Simulation summary

crystal  symmetry  system  functional  remark  result
tetragonal Ba2OTe  P4/nmm  Tm-for-Ba substitution (Tm_Ba), site 2a at 0.75 0.25 0  r²SCAN+rVV10 with HSE06 band edges  4f levels left out  transition level below conduction band (+1/0) 0.02 eV
monoclinic TlAlGeS3  P2_1/m  -  r2SCAN  -  energy above hull 59 meV/atom; cohesive energy 3.82 eV/atom; density 4.84 g/cm³; formation energy with spin-orbit coupling -0.721 eV/atom
ZnV1.5Al0.5O4  I4_1/a  random mixed crystal  r²SCAN+U  -  mean sizes of spin moments in atomic spheres (V) 1.50 μB
zinc-blende MgSe  -  Cu-for-Mg substitution (Cu_Mg), in the growth that favours it most  r²SCAN+rVV10 with HSE06 band edges  -  formation energy with Fermi level in mid gap 0.77 eV